DFT results

Crystal & System & Method & Remark & Gibbs free energy of reaction at 25 °C with the byproduct released to the gas phase and each gas at 1 bar [eV] & Gibbs free energy of reaction at 400 °C with the byproduct released to the gas phase and each gas at 1 bar [eV] & Gibbs free energy of reaction at 900 °C with the byproduct released to the gas phase and each gas at 1 bar [eV] \\
\hline
amorphous SiO₂ (OH/Si = 1/6, modeled as Si₃₆O₇₅H₆) & reaction Si-OH + HCl → Si-Cl + H2O of one molecule with one Si-OH bond, at one 1.62 Å bond selected for a low transition-state energy, attacked Si coordinated by 4 O, leaving O by 1 H and 1 Si, Si–O–H angle 118° & r2SCAN+rVV10 & this method missed its lab check on reaction energies; the glass is a bond-switching model & 0.19 & 0.16 & 0.15 \\